First-principles data

[rev-vdW-DF2//r2SCAN+rVV10] trifluoroacetylacetone (enol) adsorbed on α-cristobalite SiO2(101) with 2.4 OSiMe3 and 2.4 OH per nm², coverage 0.61 per nm², reacted: C6H8O2F3 (with CH3 from the surface, on Si), 1 O-H bond opened and 1 O-H bond formed (remark: not checked against measurements; one of several forms of this termination; other products may be lower): reactive adsorption energy from the gas (negative if exothermic) = -1.36 eV
[r2SCAN+rVV10] clean p(2×2) Ge(100) with tilted (buckled) surface dimers and adsorbed W(CO)6, coverage 0.78 per nm², reacted: split into WC5O5 (on Ge) and CO (on Ge), 1 W-C bond opened (remark: this method missed its lab check; other products may be lower): reactive adsorption energy from the gas (negative if exothermic) = -1.09 eV